Simulation summary

Within r²SCAN+rVV10, monoclinic (P21/c) HfO2 with Lu on 3.12% of the cation sites and Nb on 3.12% of the cation sites (stress-free, one quasi-random Hf30LuNbO64 cell) is found to have a mean Bader charge of Lu of 2.21 e, a mean Bader charge of Hf of 2.72 e, a mean Bader charge of Nb of 2.88 e and a mean Bader charge of O of -1.36 e.
Within r²SCAN+rVV10, the antipolar Pbca phase of Hf0.5Zr0.5O2 with Lu and Nb substituted on 12.5% and 12.5% of the cation sites, respectively (cell and ions relaxed to zero stress, single Hf12Zr12Lu4Nb4O64 SQS cell) is found to have a mean Bader charge of Lu of 2.22 e, a mean Bader charge of Hf of 2.73 e, a mean Bader charge of Zr of 2.69 e, a mean Bader charge of Nb of 2.88 e and a mean Bader charge of O of -1.33 e.